* gaseous Co(iPr-amd)2⁺, triplet, cation of: bis(N,N'-diisopropylacetamidinato)cobalt: r2SCAN-D4//ωB97X-D3(BJ) E$_{el}$(quintet) − E$_{el}$(triplet) 0.28 eV